Calculated properties

Calculations on Si2O3Te (100) (P21, no. 4) with r2SCAN+rVV10 yield an E_surf of 1.12 J m-2.